Computed values

| compound | space group | system | functional | result |
|---|---|---|---|---|
| Sr₄Fe₃ZrO₁₂ | R3̄, #148 | double counting: following, kelvin: 600 | PBEsol+DMFT at 600 K, paramagnetic | largest PM-state long-lived site magnetic moment along one axis calculated with DMFT 3.8 μB; largest equal-time local moment along one axis in DMFT 3.93 μB |
| LiBaFeSe3 | C2/m | double counting: fixed, kelvin: 600 | PBEsol+DMFT at 600 K with a fixed double counting, paramagnetic | largest PM-state long-lived site magnetic moment along one axis calculated with DMFT 2.9 μB; largest equal-time local moment along one axis in DMFT 3.06 μB |
| CsCrCl₃ (cesium chromium trichloride) | C2/c, #15 | - | PBEsol+DMFT at 600 K, paramagnetic | largest PM-state long-lived site magnetic moment along one axis calculated with DMFT 3.9 μB |
| NiVO3 | P-1 | double counting: following, kelvin: 600 | PBEsol+DMFT at 600 K, paramagnetic | largest PM-state long-lived site magnetic moment along one axis calculated with DMFT 1.8 μB; largest equal-time local moment along one axis in DMFT 1.90 μB |
| Ruddlesden–Popper Sr₃Fe₂O₅F₂ | - | double counting: following, kelvin: 600 | PBEsol+DMFT at 600 K, paramagnetic | largest PM-state long-lived site magnetic moment along one axis calculated with DMFT 4.6 μB; largest equal-time local moment along one axis in DMFT 4.67 μB |
| CaFe₃O₅ | Cmcm, #63 | double counting: following, kelvin: 600 | PBEsol+DMFT at 600 K, paramagnetic | largest PM-state long-lived site magnetic moment along one axis calculated with DMFT 4.7 μB; largest equal-time local moment along one axis in DMFT 4.76 μB |
| Li₃Ni₂AlO₆ | C2/m, #12 | double counting: following, kelvin: 600 | PBEsol+DMFT at 600 K, paramagnetic | largest PM-state long-lived site magnetic moment along one axis calculated with DMFT 1.0 μB; largest equal-time local moment along one axis in DMFT 1.35 μB |
| Li₂CoSiO₄ (lithium cobalt silicate) | Pmn2₁, #31 | double counting: following, kelvin: 600 | PBEsol+DMFT at 600 K, paramagnetic | largest PM-state long-lived site magnetic moment along one axis calculated with DMFT 2.9 μB; largest equal-time local moment along one axis in DMFT 2.89 μB |
| Sr3YV2O8 | P4mm | double counting: following, kelvin: 600 | PBEsol+DMFT at 600 K, paramagnetic | largest PM-state long-lived site magnetic moment along one axis calculated with DMFT 2.8 μB; largest equal-time local moment along one axis in DMFT 2.97 μB |
| KCo₂Te₂ | Cmmm, #65 | double counting: fixed, kelvin: 600 | PBEsol+DMFT at 600 K with a fixed double counting, paramagnetic | largest PM-state long-lived site magnetic moment along one axis calculated with DMFT 1.3 μB; largest equal-time local moment along one axis in DMFT 1.76 μB |